compound; symmetry; method; calculated E_g [eV]
I4Li2Pb; C2/m; HSE; 3.13
S6Sc3U; P21/m; HSE; 0.46